rev-vdW-DF2 gives the band of the bend of OH bonded to Al and Si (one mode per cell) at the reacting site after the step O-SiMe3* + AlMe2(OiPr) → O-AlMe(OiPr)* + SiMe4 (earlier: SiMe3(NMe2) binds at O-H and loses NMe2 as HNMe2) on α-cristobalite SiO2(101) with 4.9 single silanols per nm² (1.6 nm² cell) (remark: not checked against measurements; the product may have lower forms) an infrared band strength per cell for out-of-plane polarisation of 91 km/mol.